Calculated properties

Compound & System & Functional & d$_{min}$(Sb-Sb) in the cluster [Å] & Shortest adsorbate–C(surface) distance [Å] & Q$_{Bader}$ of the cluster [e] & net Hirshfeld spin moment of the cluster [μ_B] & Cluster adhesion energy referenced to the unrelaxed gas-phase cluster in its supported shape (positive means bound) [eV] \\
\hline
adsorbed antimony cluster of 5 atoms on clean TiC(100) & lowest flat-lying form & r²SCAN+rVV10 & 2.95 & 2.14 & 0.73 & 0.0 & 10.38 \\